First-principles data

- RbNaO8Br2 [R3m]: PBE+D3(BJ) volume 21 Å3/atom